Simulation summary

## Zn3CoO4 in P3m1, No. 156
r2SCAN+U results
formation energy: -1.59 eV/atom

## NbCrMnGaC2 in P-6m2, No. 187
DFT-r2SCAN results
formation energy: -0.30 eV/atom

## W3Co5B2 in Cmmm, No. 65
DFT-r2SCAN results
formation energy: -0.09 eV/atom

## Fe3ScO6 in Ia-3, No. 206
r2SCAN+U results
formation energy: -2.21 eV/atom